Within r2SCAN, Pb$_{3}$BrF$_{5}$ (R3m) is found to have a formation energy of -2.28 eV per atom.